DFT results

Formula	Case	Theory	Remark	Result
loss of one H atom from adsorbed CH2CCHC to the Co/Si-terminated CoSi2(110) surface, leaving CH2CCC* and H*	-	RPBE//rev-vdW-DF2	not checked against measurements	surface reaction energy ΔE, each adsorbate in its own cell 0.57 eV
cod(ads) + O(ads) → cyclo[CCH2CH2CHCHCH2CH2CH](ads) + OH(ads) on Rh(100)	cod: 1,5-cyclooctadiene	rev-vdW-DF2	not checked against measurements	surface reaction energy ΔE, each adsorbate in its own cell -0.40 eV
hydroxylated bixbyite In2O3(111), OH_br density = 3.4 nm⁻² (br = bridging)	reaction O-H* + GaCl3 → O-GaCl2* + HCl (first ligand exchange), 1.78 nm² supercell	RPBE//r2SCAN+rVV10	not checked against measurements; other bonds change too	E(separated products) − E(separated reactants) -0.35 eV; pre-desorption reaction energy, from separated reactants to adsorbed products -0.41 eV; desorption energy of the gas-phase product 0.06 eV
COOH(ads) → CO2(ads) + H(ads) on C54-TiSi2(131) (Si/Ti termination, a < b < c)	-	RPBE//rev-vdW-DF2	not checked against measurements	surface reaction energy ΔE, each adsorbate in its own cell -0.52 eV
Ge(111) with one H bonded to every outermost Ge atom	etch step (*Ge)GeCl3 + Cl(g) → *Ge• + GeCl4(g) (Cl• breaking the last Ge-Ge back bond), 1.25 nm² supercell	HSE06-D3(BJ)//r2SCAN+rVV10	not checked against measurements; without the halogen atom's spin-orbit coupling	reaction energy from the separated reactants to the separated products, at the best site found -0.74 eV
reaction Cu(P(CH3)3)(Cp)* → Cu(Cp)* + P(CH3)3* on Cu(111)	-	rev-vdW-DF2	this method puts whole depositions too far uphill	surface reaction energy ΔE, each adsorbate in its own cell -0.28 eV
a-SiOCN (11 at.% H, Si40O40N18C10H14 supercell)	reaction Si-C + H2S → Si-SH + H-C of one molecule with one Si-C bond, bond length 1.98 Å, site chosen for a low transition state and low product, attacked atom Si (2 O, 1 N, 1 C), leaving atom C (2 H, 2 Si, at 97°, 109° and 140° to the bond)	r2SCAN on r2SCAN+rVV10 geometries	the same calculation in r2SCAN+rVV10 missed its lab check on reaction energies; the glass is a bond-switching model; includes a lasting rearrangement of the glass	reaction energy ΔE referenced to the isolated molecule and the bare glass, negative if favorable -2.16 eV
surface reaction TaI(a) → Ta(a) + I(a) over Si-terminated TaSi2(10-12) precovered by Si at 15.7 per nm²	supercell area of 1.53 nm²	r2SCAN+rVV10//rev-vdW-DF2	this method puts whole depositions too far uphill; the surface itself rearranges; the layer rearranges into a lower form than its reference; an adsorbed state may be short-lived; the layer is metastable	surface reaction energy ΔE, each adsorbate in its own cell 0.68 eV
fragmentation of surface-bound AlH(CH3)2 into surface-bound AlH(CH3) and CH3 on RhAl(110) with Al/Rh termination and a pre-existing Rh adlayer of 15.8 atoms nm⁻²	supercell area of 1.01 nm²	r2SCAN+rVV10//rev-vdW-DF2	this method puts whole depositions too far uphill; a bond is so stretched that an adsorbate may be little more than its pieces; a pose with a barely broken bond is lower; an adsorbed state may be short-lived; it may split as it lands	surface reaction energy ΔE, each adsorbate in its own cell -0.54 eV
reaction Hf(MeCp)2(CH3)* → Hf(MeCp)2* + CH3* on Si-terminated HfSi(210) (axes b < c < a)	-	r2SCAN+rVV10//rev-vdW-DF2	this method puts whole depositions too far uphill	surface reaction energy ΔE, each adsorbate in its own cell 0.72 eV
bare GaP(110)	etch step COF2(g) → COF (on 1 P) + F (on 1 Ga) (COF2 breaking its C-F bond), 1.25 nm² cell	HSE06-D3(BJ)//r2SCAN+rVV10	not checked against measurements	energy of reaction, separated reactants to product -1.10 eV
glassy HfO2	reaction Hf-O + H2S → Hf-SH + H-O of one molecule with one Hf-O bond, one representative bond, d(Hf–O) = 2.01 Å, forming ∠Hf–O–Hf = 104° and 137°, attacked Hf bound to 5 O, leaving O to 3 Hf	rev-vdW-DF2 on r2SCAN+rVV10 geometries	the same calculation in r2SCAN+rVV10 missed its lab check on reaction energies; a learned potential made the glass; other bonds change too; the search is unsure in glasses with a metal; the attacked bond doesn't fully break	reaction energy ΔE referenced to the isolated molecule and the bare glass, negative if favorable 2.62 eV
reaction ZrCpCl2* + AlH3Cl* → ZrHCpCl2* + AlH2Cl* on Al-terminated D023-ZrAl3(110)	-	rev-vdW-DF2	this method puts whole depositions too far uphill	surface reaction energy ΔE, each adsorbate in its own cell -0.48 eV
Langmuir–Hinshelwood step NiCl* + H* → Ni* + HCl* on Al-terminated Ni2Al3(10-11)	-	optB88-vdW//rev-vdW-DF2	this method puts whole depositions too far uphill	surface reaction energy ΔE, each adsorbate in its own cell 2.43 eV
cyclo[CCH2CH2CHCHCHCH2CH]* → cyclo[CCH2CH2CCHCH2CHCH]* + H* on Ir(100)	-	rev-vdW-DF2	not checked against measurements	surface reaction energy ΔE, each adsorbate in its own cell -0.36 eV
surface step SiH3N(C(CH3)(NCH3))(CH3)* → Me-amd* + SiH3* on the Ni/Si-terminated NiSi(010) surface (axes b < a < c)	Me-amd: N,N'-dimethylacetamidinate	rev-vdW-DF2	not checked against measurements; a pose with a barely broken bond is lower	surface reaction energy ΔE, each adsorbate in its own cell -0.85 eV
amorphous SiO2 with 4.1 OH per nm²	reaction O-H* + (O)2Zr(NEtMe)2* → (O)3Zr(NEtMe)* + HNEtMe (later ligand exchange; following O-H* + Zr(NEtMe)4 → O-Zr(NEtMe)3* + HNEtMe and then O-H* + O-Zr(NEtMe)3* → (O)2Zr(NEtMe)2* + HNEtMe; the grafted Zr is bonded to two O of the surface), 1.45 nm² cell	rev-vdW-DF2//r2SCAN+rVV10	not checked against measurements; one patch of a glass that a learned potential made	ΔE_rxn to the separated products at the best site found 0.18 eV
glassy Ga2O3	reaction Ga-O + H2S → Ga-SH + H-O of one molecule with one Ga-O bond, scission of a representative 1.85 Å bond, with 5 O around the attacked gallium and 2 Ga subtending 126° at the leaving oxygen	rev-vdW-DF2 on r2SCAN+rVV10 geometries	the same calculation in r2SCAN+rVV10 missed its lab check on reaction energies; a learned potential made the glass; other bonds change too; the search is unsure in glasses with a metal; the attacked bond doesn't fully break	reaction energy ΔE referenced to the isolated molecule and the bare glass, negative if favorable 0.87 eV
cyclo[CH(SiCl2)CHCHCHCH](ads) → Cp(ads) + SiCl2(ads) on tetragonal MoSi2(110) with Mo/Si termination	-	rev-vdW-DF2	not checked against measurements	surface reaction energy ΔE, each adsorbate in its own cell 0.55 eV
surface-fluorinated rutile TiO2(110) with F coverages of 5.2 nm⁻² (terminal) and 5.2 nm⁻² (bridging)	etch step *TiF + *O + HF(g) + H2O(g) → *TiF-F + *O-H + H2O(g) (HF splitting its H-F bond over TiF and O, with H2O as the proton's relay), 1.15 nm² supercell	RPBE//r2SCAN+rVV10	not checked against measurements; sensitive to the slab's thickness; the product is barely a minimum; the surface is metastable, as it has a lower form	energy of the adsorbed product state with respect to the separated reactants 0.80 eV
CHOH(ads) → CH(ads) + OH(ads) on Al/Cu-terminated θ CuAl2(101)	-	r2SCAN+rVV10//rev-vdW-DF2	not checked against measurements	surface reaction energy ΔE, each adsorbate in its own cell -1.53 eV
Si28B6P4O75 glass (a borophosphosilicate with Si, B and P in the atomic proportions 14:3:2)	reaction B-O + HBr → B-Br + H-O of one molecule with one B-O bond, for one 1.38 Å B–O bond chosen for a low-energy transition state, attacked B bonded to 3 O, leaving O bonded to 1 B and 1 Si with a bond angle of 127°	PBE0-D3(BJ) on r2SCAN+rVV10 geometries	the same calculation in r2SCAN+rVV10 missed its lab check on reaction energies; the glass is a bond-switching model	reaction energy ΔE referenced to the isolated molecule and the bare glass, negative if favorable 0.06 eV
the reaction AlH(CH3)2* → AlH(CH3)* + CH3* on Al-terminated γ-TiAl(110) precovered with 3.7 CH3CH(CH3)O per nm²	1.37 nm² cell	RPBE//rev-vdW-DF2	this method puts whole depositions too far uphill; an adsorbed state may be short-lived; the layer rearranges into a higher form than its reference, and a lower one may exist; the search may have missed a lower arrangement of the layer	surface reaction energy ΔE, each adsorbate in its own cell -0.41 eV
step CH2CH* → CH2* + CH* on the (001) surface of η2-CuAl (b < c < a) with Al/Cu termination	-	r2SCAN+rVV10//rev-vdW-DF2	not checked against measurements	surface reaction energy ΔE, each adsorbate in its own cell -0.12 eV